First-principles data

In-Ga-Zn oxide (amorphous, 2:1:2 metal atomic ratio), O atom (bonded to 2 In and 2 Zn; 3.43 Å from the defect) at an O vacancy with one H 2.9 Å away (charge -1; as H on metal; the missing O was bonded to 2 Ga and 1 Zn; the metals nearest to the vacant site are In at 2.1 Å, In at 2.1 Å, Zn at 2.2 Å, Zn at 3.3 Å and Ga at 3.4 Å); r²SCAN (remark: such values missed their lab check; a learned potential made the glass; it may ionize in a larger cell; metals trap two of the electrons, and in HSE06 such forms are almost never as stable as charge +1; includes a lasting rearrangement of the glass); ¹⁷O NMR quadrupolar coupling parameter C_Q: -2.46 MHz; ηQ: 0.24
a-GaZnO (Ga:Zn = 1:1), O atom (bonded to 1 Ga and 2 Zn; 2.89 Å from the defect) at an O vacancy with one H 2.2 Å away (charge -1; as H on metal; the missing O was bonded to 2 Ga and 2 Zn; the metals nearest to the vacant site are Ga at 1.4 Å, Ga at 1.6 Å, Zn at 2.1 Å, Zn at 2.6 Å and Zn at 2.7 Å); LAK on r2SCAN geometries (remark: such values missed their lab check; a learned potential made the glass; metals trap two of the electrons); ¹⁷O NMR quadrupolar coupling parameter C_Q: -4.07 MHz
a-InZnO (In:Zn = 5:1), O atom (neighbours In at 2.03 Å (which has 6 O), In at 2.03 Å (6 O), In at 2.10 Å (6 O); 3.63 Å from the defect) at an O vacancy holding one H (charge -1; as H on metal; the missing O was bonded to 3 In; nearest metals In at 1.8 Å, In at 2.1 Å, In at 2.4 Å, In at 3.4 Å and In at 3.6 Å); HSE06 on r2SCAN geometries (remark: such values missed their lab check; a learned potential made the glass; it may ionize in a larger cell; metals trap two of the electrons, and in HSE06 such forms are almost never as stable as charge +1); ¹⁷O NMR quadrupolar coupling parameter C_Q: 4.36 MHz; ηQ: 0.15
amorphous In-Ga-Zn oxide (In:Ga:Zn = 2:1:3), O atom (bonded to 2 In and 2 Zn; 3.69 Å from the defect) at interstitial H (charge +1; as a hydroxyl; nearest metals Zn at 2.4 Å, Ga at 2.4 Å, In at 2.4 Å, Zn at 2.6 Å and In at 2.7 Å); HSE06 on r2SCAN geometries (remark: such values missed their lab check; a learned potential made the glass; includes a lasting rearrangement of the glass); ¹⁷O NMR quadrupolar coupling parameter C_Q: -2.80 MHz